First-principles data

* OH-terminated amorphous SiO2 (4.1 OH nm⁻²), reaction O-H* + CoCp2 → O-Co(C5H5)* + CpH (CoCp2 = bis(cyclopentadienyl)cobalt) at a full inhibitor layer of acetic acid (bound by AcOH + OH* → C2H3O2* + H2O; 3.4 per nm²), 10 Pa gas pressure, 1.45 nm² cell: transition-state theory on HSE06-D3(BJ)//r2SCAN+rVV10 (remark: not checked against measurements; an unconfirmed saddle; one patch of a glass that a learned potential made; the slab has a lower form; with estimated vibrations) Arrhenius Ea of the reaction from the adsorbed state at 250 °C 1.80 eV, log10 of the rate constant from the adsorbed state in s⁻¹ at 250 °C -6.5, log10 kr (reverse reaction, kr in s⁻¹) at 250 °C 9.1, log10 γ (γ = reaction probability per collision) at 250 °C -17.6